Computed values

SbTe (P-3m1) was studied in r2SCAN, where its localised surface plasmon Q factor (−ε$_1$/ε$_2$) for 633 nm light equals 0.46, its reflectance (633 nm) equals 75 % and its visible light transmittance of a film 10 nm thick equals 9 %.